gaseous MoCl4Br, name: bromotetrachloromolybdenum | binary-encounter-Bethe (BEB) theory on Hartree-Fock orbitals with an ωB97M-V threshold (remark: not checked against measurements; its ionization threshold is unsure) | electron-impact TICS at 10 eV 0.0367 Å²
gaseous Nb(O)H2, name: dihydridooxoniobium | binary-encounter-Bethe (BEB) theory on G0W0 levels//ωB97X-D3(BJ) (remark: not checked against measurements) | electron-impact TICS at 10 eV 0.144 Å² | electron-impact TICS at 12 eV 0.529 Å² | electron-impact TICS at 15 eV 1.79 Å² | electron-impact TICS at 20 eV 3.70 Å² | electron-impact TICS at 30 eV 5.90 Å² | electron-impact TICS at 50 eV 7.48 Å²
gaseous GeMe3(OMe), name: methoxytrimethylgermane | binary-encounter-Bethe (BEB) theory on G0W0 levels//ωB97X-D3(BJ) (remark: not checked against measurements) | electron-impact TICS at 10 eV 0.0218 Å² | electron-impact TICS at 12 eV 0.542 Å² | electron-impact TICS at 15 eV 2.08 Å² | electron-impact TICS at 20 eV 6.27 Å² | electron-impact TICS at 30 eV 12.2 Å² | electron-impact TICS at 50 eV 17.0 Å²
gaseous MoCl2Br3, name: tribromodichloromolybdenum | binary-encounter-Bethe (BEB) theory on G0W0 levels//ωB97X-D3(BJ) (remark: not checked against measurements) | electron-impact TICS at 10 eV 0.0768 Å² | electron-impact TICS at 12 eV 1.32 Å² | electron-impact TICS at 15 eV 5.11 Å² | electron-impact TICS at 20 eV 11.5 Å² | electron-impact TICS at 30 eV 19.1 Å² | electron-impact TICS at 50 eV 24.3 Å²
gaseous ScPhCl2, name: dichloro(phenyl)scandium | binary-encounter-Bethe (BEB) theory on Hartree-Fock orbitals with an ωB97M-V threshold (remark: not checked against measurements) | electron-impact TICS at 10 eV 0.0780 Å² | electron-impact TICS at 12 eV 0.782 Å² | electron-impact TICS at 15 eV 3.25 Å² | electron-impact TICS at 20 eV 8.04 Å² | electron-impact TICS at 30 eV 14.7 Å² | electron-impact TICS at 50 eV 20.1 Å²
gaseous SiFBr2, name: dibromofluorosilyl radical | binary-encounter-Bethe (BEB) theory on G0W0 levels//ωB97X-D3(BJ) (remark: not checked against measurements) | electron-impact TICS at 10 eV 0.0569 Å² | electron-impact TICS at 12 eV 0.413 Å² | electron-impact TICS at 15 eV 2.15 Å² | electron-impact TICS at 20 eV 5.02 Å² | electron-impact TICS at 30 eV 8.79 Å² | electron-impact TICS at 50 eV 11.6 Å²
gaseous AlH3(PMe3), name: trihydrido(trimethylphosphine)aluminium | binary-encounter-Bethe (BEB) theory on Hartree-Fock orbitals with an ωB97M-V threshold (remark: not checked against measurements) | electron-impact TICS at 10 eV 0.0642 Å² | electron-impact TICS at 12 eV 1.05 Å² | electron-impact TICS at 15 eV 2.82 Å² | electron-impact TICS at 20 eV 6.62 Å²
gaseous SeCl(OtBu), name: (tert-butoxo)chloroselenium | binary-encounter-Bethe (BEB) theory on G0W0 levels//ωB97X-D3(BJ) (remark: not checked against measurements) | electron-impact TICS at 10 eV 0.260 Å² | electron-impact TICS at 12 eV 0.837 Å² | electron-impact TICS at 15 eV 2.96 Å² | electron-impact TICS at 20 eV 7.66 Å² | electron-impact TICS at 30 eV 14.3 Å² | electron-impact TICS at 50 eV 19.7 Å²